DFT results

Formula & Space group & System & Theory & Remark & Result \\
\hline
PbMn(SO4)2 & P43212 & - & r2SCAN+U & - & centroid of the Pb-projected phonon DOS 68 cm^-1; centroid of the Mn-projected phonon DOS 172 cm^-1; centroid of the S-projected phonon DOS 677 cm^-1; centroid of the O-projected phonon DOS 493 cm^-1 \\
LiMgAuSn & F$\bar{4}$3m & n-type carriers & HSE06 + spin-orbit coupling & - & thermopower S with 1e+18 carriers/cm³ at 300 K 0 μV/K; thermopower S with 1e+19 carriers/cm³ at 300 K 0 μV/K; thermopower S with 1e+20 carriers/cm³ at 300 K 0 μV/K; thermopower S with 1e+21 carriers/cm³ at 300 K -1 μV/K \\
ZnGaON & Pmc21 & at 600 K & DFT (r2SCAN) & - & frequency ω at which the normalized cumulative κ$_L$ of 100 nm grains reaches 50% 99 cm^-1; frequency ω at which the normalized cumulative κ$_L$ of 100 nm grains reaches 90% 213 cm^-1 \\
TiRu$_7$O$_{16}$ & Immm & at 300 K & DFT (r2SCAN) & - & a-axis phonon thermal conductivity κ$_{ph}$ 14 W m-1 K-1; κ$_{ph}$ ∥ b 14 W m-1 K-1; phonon thermal conductivity parallel to c 17 W m-1 K-1 \\
Mg$_2$MnO$_4$ & Cmmm & at 600 K & r2SCAN+U & - & median v$_g$ of heat-carrying phonons along the direction of lowest κ 3.4 km/s; median heat-carrier lifetime in the least thermally conductive direction 3.0 ps \\
Cu2MgSiSe2S2 & Fmm2 & - & r2SCAN + spin-orbit coupling & - & σ/τ at zero doping and T = 900 K 0.00026 ×10¹⁸ per Ω m s \\
TiSnS$_3$ & Pnma & at 300 K & r2SCAN+rVV10 & - & lattice heat conductivity 1.5 W m-1 K-1; lattice thermal conductivity κ$_{pure}$ of isotopically pure material 1.5 W m-1 K-1; lattice contribution to the thermal conductivity with 100 nm grains 1.2 W m-1 K-1; lattice component of thermal diffusivity 0.83 mm²/s; C$_V$/V 1.76 MJ/(m³ K); anharmonic phonon linewidth as a percentage of phonon frequency (weighted by heat capacity) 6.9 \\
lüneburgite (Mg$_3$[BPO$_4$(OH)$_3$]$_2$·6H$_2$O) & - & p-type carriers & HSE06 + spin-orbit coupling & The holes are so heavy that they may hop rather than move in bands, which the calculation assumes & peak relaxation-time-normalized power factor at 300 K 4.0 ×10¹⁰ W/(m K² s); peak relaxation-time-normalized power factor at 600 K 3.8 ×10¹⁰ W/(m K² s); peak relaxation-time-normalized power factor at 900 K 3.8 ×10¹⁰ W/(m K² s) \\